First-principles data

With r2SCAN+rVV10, we obtain for the reaction Zn* + Cl* + Htfac(g) → Zn(tfac)* + HCl(g) (tfac = trifluoroacetylacetonate) at a top Zn atom (originally bonded to 4 Cl) on δ-phase ZnCl2(100) (1.82 nm² slab cell) (remark: not checked against measurements) a reaction energy of the ligand's uptake of 0.44 eV.
With r²SCAN, we obtain for ZnSe (F-43m) with Br on 1.56% of the Se sites (3.4×10²⁰ cm⁻³) (periodic array of neutral dopants, at the undoped r2SCAN lattice, no spin-orbit coupling) (remark: the same calculation in HSE06 missed its lab check) a theoretical change in the band gap (undoped host with as many electrons in jellium) of -0.008 eV, a rise of the absorption edge (undoped host with as many electrons in jellium) of 0.947 eV, an optical effective mass (undoped host with as many electrons in jellium) of 0.300 m_e and a unscreened plasma energy (undoped host with as many electrons in jellium) of 1.26 eV.
With r²SCAN, we obtain for Al diffusion along the Σ13 (510)[001] symmetric tilt grain boundary in fcc Cu (remark: this method missed its lab check) a segregation energy from its most stable site in bulk Cu (negative if bound) of -0.18 eV.
Calculations on Rh(EtCp)(cod) adsorbed on Rh(111) precovered with 5.7 NH per nm² (1.57 nm² cell, cod: 1,5-cyclooctadiene) with RPBE//rev-vdW-DF2 (remark: the same calculation in rev-vdW-DF2 missed its lab check on clean surfaces) yield an adsorption energy (negative if bound) of 0.47 eV.
With CCSD(T) with a fixed core hole on r2SCAN+rVV10 geometries, we obtain for an O atom (bonded to H and C) of gaseous butanol (BuOH) (isolated molecule) a core-level O 1s binding-energy shift (relative to O bonded to 2 H in gaseous H2O) of -1.15 eV.
Calculations on substitutional Zr on the Si site adjacent to substitutional Zr on the Si site in α-quartz O2Si [#154] (charge -1, spin 1/2, about C1 symmetry, nucleus: Zr with 4 O at 1.97 to 1.99 Å, part of the defect and with the most spin) with HSE (remark: hardly checked against measurements for such a metal; a lower, rearranged state exists; much of the isotropic part may be the PAW potential's error; the isotropic part is numerically unsure by about 3 MHz; the orbital term is left out, and may be large; the isotropic part lacks core polarization) yield an isotropic ⁹¹Zr hyperfine coupling a of -184 MHz.
With PBEsol on rescaled r2SCAN geometries, we obtain for a free-standing 1.11 nm thick (001) film of NiSi [#62] (atomic layers: 16, termination: Si on Ni (both surfaces), as-cut outer layer spacing: 0.59 Å, adsorbate: Cl (ordered, top surface), coverage: 5.9 atoms/nm²) (remark: this method missed its lab check on elements' work functions) a work function (mean of the top and bottom faces) of 4.80 eV.
With RPBE, we obtain for Ni [#225] (fully relaxed (001)[110] shear deformation) (remark: the same calculation in PBEsol missed its lab check; in PBEsol an instability sets in before the peak) an ideal shear strength (first peak of the true stress) of 15.7 GPa.